Compound, Functional, Remark, Result
TiN(100) (Fm-3m) on FeAs2(101) (Pnnm), r2SCAN+rVV10 with HSE06 band edges, this method failed a lab check: a barrier's change between two metals on one substrate, electron barrier 0.471 eV; hole barrier 0.853 eV
Nb3Sn(110) (Pm-3n) on La2Zr2O7(110) (Fd-3m), r2SCAN+rVV10, this method failed a lab check: work of separation, work of separation 1.75 J/m²
ZnIn2Te4(100) (I-4) on FeGa3(001) (P42/mnm), r2SCAN+rVV10, -, work of separation 1.26 J/m²; shortest distance across 2.48 Å; interface dipole 1.02 eV
Fe2B(001) (I4/mcm) on MgSc2S4(100) (Fd-3m), r2SCAN+rVV10 with HSE06 band edges, this method failed a lab check: a barrier's change between two metals on one substrate, electron barrier 0.660 eV; hole barrier 1.95 eV
P-62m Yb3Si5(10-10) on P63/mmc SrIn2P2(0001), r2SCAN+rVV10, -, shortest distance across 2.61 Å; interface dipole -0.962 eV
P2/c GdTaO4(001) on F-43m SiGe(110), r2SCAN+rVV10 with HSE06 band edges, 4f levels left out, valence offset (film less substrate) -4.16 eV; conduction offset (film less substrate) 0.431 eV
Nb3Ni on amorphous HfO2, r2SCAN with HSE06 band edges, a learned potential made the glass; doubtful, hole barrier 4.07 eV
2D heterostructure SbI3/BiTeBr, HSE06 with r2SCAN's spin-orbit shift, -, calculated upper sheet's gap 2.42 eV